First-principles data

formula & case & method & remark & result \\
\hline
SiOₓ glass (x = 1.5, simulated as Si44O66) & reaction Si-O + NH3 → Si-NH2 + H-O of one molecule with one Si-O bond, a single 1.63 Å bond, picked for its low product energy, between the attacked Si (bound to 4 O) and the leaving O (bound to 2 Si, bond angle 153°) & r2SCAN on r2SCAN+rVV10 geometries & the same calculation in r2SCAN+rVV10 missed its lab check on reaction energies; the glass is a bond-switching model & energy of reaction from the separated gas molecule and glass, negative when energetically favored 0.21 eV \\
reaction N2H4* → 2 NH2* on Ru(0001) precovered with 1.3 dmbd per nm² & 1.59 nm² cell, dmbd: 2,3-dimethylbutadiene & optB88-vdW//rev-vdW-DF2 & not checked against measurements & reaction energy for separately adsorbed reactants and products -1.83 eV \\
WO3 with an amorphous structure & reaction W-O + HF → W-F + H-O of one molecule with one W-O bond, a single 1.76 Å bond, picked for its low product energy, between the attacked W (bound to 5 O) and the leaving O (bound to 2 W, bond angle 126°) & r2SCAN+rVV10 & this method missed its lab check on reaction energies; a learned potential made the glass; its cells are open ones, with large voids; the search is unsure in glasses with a metal; the molecule falls apart with no barrier & energy of reaction from the separated gas molecule and glass, negative when energetically favored -1.43 eV \\
RuAl(110) with 1.0 F per nm² on the terrace & etch step *RuF + *F → RuF2(g) (the Ru is an adatom, and takes F from the terrace), periodic surface cell, 1.00 nm² in area & RPBE//r2SCAN+rVV10 & not checked against measurements; its electronic state is in doubt; r2SCAN+rVV10's magnetism here may be an artefact; the open-shell product is less sure & energy change of reaction through to fully separated products 3.55 eV; E_des of the product from its lowest-energy adsorbed state found 3.40 eV \\
the reaction SiH2I2* → SiH2I* + I* on Co/Si-terminated CoSi(100) precovered with 5.1 I per nm² & 1.17 nm² cell & rev-vdW-DF2 & not checked against measurements; it may split as it lands; the layer rearranges into a higher form than its reference, and a lower one may exist; the search may have missed a lower arrangement of the layer & reaction energy for separately adsorbed reactants and products 0.76 eV \\
*SiF2CH3 decomposition to *CH3 + *SiF2 over the Si-terminated (021) facet of ZrSi2 (lattice constants c < a < b) & - & RPBE//rev-vdW-DF2 & not checked against measurements & reaction energy for separately adsorbed reactants and products -0.16 eV \\
AlH(CH3)2* → AlH(CH3)* + CH3* on F-precovered (9.8 nm⁻²) Al/Ir-terminated IrAl(110) & slab area 1.02 × 10⁻¹⁴ cm² per cell & optB88-vdW//rev-vdW-DF2 & this method puts whole depositions too far uphill; the surface itself rearranges; the layer rearranges into a higher form than its reference, and a lower one may exist; an adsorbed state may be short-lived; it may split as it lands; the layer has a lower arrangement that the search missed; the search may have missed a lower arrangement of the layer; may include a further rebuilding of the surface & reaction energy for separately adsorbed reactants and products -0.47 eV \\
*Hf(NH)I3 → *Hf(NH)I2 + *I on the Hf/N-terminated HfN(100) facet & - & rev-vdW-DF2 & this method puts whole depositions too far uphill & reaction energy for separately adsorbed reactants and products 0.54 eV \\
splitting of surface-bound SiF2CH3 into surface-bound SiFCH3 and one fluorine adatom on the nickel/silicon-terminated (010) face of NiSi (b the shortest axis, c the longest) & - & optB88-vdW//rev-vdW-DF2 & not checked against measurements & reaction energy for separately adsorbed reactants and products -0.34 eV \\
HfSiO4 with an amorphous structure & reaction Hf-O + CH3OH → Hf-OCH3 + H-O of one molecule with one Hf-O bond, lowest among the bonds of this kind examined & rev-vdW-DF2 on r2SCAN+rVV10 geometries & the same calculation in r2SCAN+rVV10 missed its lab check on reaction energies; a learned potential made the glass; the search is unsure in glasses with a metal; the attacked bond doesn't fully break & energy of reaction from the separated gas molecule and glass, negative when energetically favored -1.20 eV \\
reaction Rh(acac)(cod)* + H* → Rh(cod)* + Hacac* on Rh(211) & Hacac: acetylacetone (enol), acac: acetylacetonate, cod: 1,5-cyclooctadiene & optB88-vdW//rev-vdW-DF2 & this method puts whole depositions too far uphill & reaction energy for separately adsorbed reactants and products -0.52 eV \\
reaction MoH2(NH3)Cp2* → MoH2Cp2* + NH3* on Mo/N-terminated β-Mo2N(001) & - & optB88-vdW//rev-vdW-DF2 & this method puts whole depositions too far uphill; an adsorbate's ring lies on the surface, and has nearly left its metal; the program warned about an electronic state & reaction energy for separately adsorbed reactants and products -0.79 eV \\
Al3O3N with an amorphous structure & reaction Al-N + HCl → Al-Cl + H-N of one molecule with one Al-N bond, one site selected for low TS energy, d(Al–N) = 1.87 Å, attacked Al with 2 O and 2 N neighbors, leaving N with 4 Al, ∠Al–N–Al = 82°, 110°, 156° from the attacked bond & r2SCAN+rVV10 & this method missed its lab check on reaction energies; a learned potential made the glass; other bonds change too; the search is unsure in glasses with a metal; the molecule falls apart with no barrier & energy of reaction from the separated gas molecule and glass, negative when energetically favored 0.22 eV \\
fluorinated wurtzite ZnO(10-10), with 11.9 F per nm² & ligand transfer F* + TiBr4 → Br* + TiFBr3, which hands Br to a top Zn atom (originally bonded to 4 F and 1 O), 1.34 nm² cell & ωB97M-V//r2SCAN+rVV10 & not checked against measurements; the surface is metastable, as it has a lower form & energy change of reaction, separated reactants to products after desorption -0.92 eV; reaction energy to the adsorbed products, referenced to the separated reactants, excluding desorption -1.62 eV; ΔE_des of the gaseous product 0.70 eV \\
alpha-Al2O3(1-102) bearing 4.1 terminal OH/nm² and 4.1 bridging OH/nm² & etch step HF(g) → F (on 1 Al) + H (on 1 O) (HF splitting its H-F bond, starting over Al and O), simulation box with 1.22 nm² in-plane area & HSE06-D3(BJ)//r2SCAN+rVV10 & not checked against measurements & E_rxn (product minus isolated reactants) -2.04 eV \\
elementary step SiI2OCH3* → SiIOCH3* + I* on the Si-terminated (210) surface of HfSi (cell with b < c < a) & - & r2SCAN+rVV10//rev-vdW-DF2 & not checked against measurements & reaction energy for separately adsorbed reactants and products -0.22 eV \\
CH3OH* + F* → CH3O* + HF* over Mo(321) at an F precoverage of 10.8 per nm² & slab area 1.11 × 10⁻¹⁴ cm² per cell & rev-vdW-DF2 & not checked against measurements & reaction energy for separately adsorbed reactants and products -0.14 eV \\
MgO(100) at zero adsorbate coverage & ligand transfer O* + SiF4 → O-SiF3* + F*, which hands F to a top Mg atom (originally bonded to 5 O), periodic surface cell, 1.41 nm² in area & HSE06-D3(BJ)//r2SCAN+rVV10 & not checked against measurements; a halogen has also taken the site of a surface O & ΔE_rxn (separated reactants → product, most favourable site found) -1.55 eV \\
CHCHCHCHCCHCH* dissociating to CHCHCHCHC* + C2H2* on Al/Cu-terminated η2 CuAl(001) in the b < c < a axis convention & - & RPBE//rev-vdW-DF2 & not checked against measurements & reaction energy for separately adsorbed reactants and products 0.11 eV \\
reaction Si3H8* → SiH3SiHSiH3* + H* on Si-terminated PtSi(011) (axes b < a < c) precovered with 3.8 CH2CHCH2 per nm² & slab area 1.58 × 10⁻¹⁴ cm² per cell & rev-vdW-DF2 & not checked against measurements & reaction energy for separately adsorbed reactants and products -0.49 eV \\
H-elimination step cyclo[CCCH2CH2CCH(O)CH2CH2]* → cyclo[CCCH2CH2CH(O)CCH2CH]* + H* on an Ir(100) slab & - & optB88-vdW//rev-vdW-DF2 & not checked against measurements & reaction energy for separately adsorbed reactants and products -0.18 eV \\
(0001) surface of AlN, hydrogen-terminated away from the reaction site & reaction H2(g) + C2H5* → H* + C2H6(g) (exchange with a surface group; the molecule's H atom bonds to the surface group's C atom, and the rest of the molecule stays on the surface) at a surface Al atom, θ(H) = 3/4, H adsorbed on a neighbouring Al atom, in-plane cell area 1.00 nm² & ωB97M-V//r2SCAN+rVV10 & not checked against measurements & energy change on going from the separated reactants to the separated products 0.33 eV; reaction energy for the lowest-energy site found, between separated reactants and separated products 0.18 eV \\
the reaction CH3NH* → CH2NH* + H* on Al-terminated NiAl(100) & - & RPBE//rev-vdW-DF2 & not checked against measurements & reaction energy for separately adsorbed reactants and products 0.00 eV \\
SiIN(C(CH3)(NCH3))(CH3)* → Me-amd* + SiI* on the Co/Si-terminated CoSi2(110) surface & Me-amd: N,N'-dimethylacetamidinate & r2SCAN+rVV10//rev-vdW-DF2 & not checked against measurements & reaction energy for separately adsorbed reactants and products -0.77 eV \\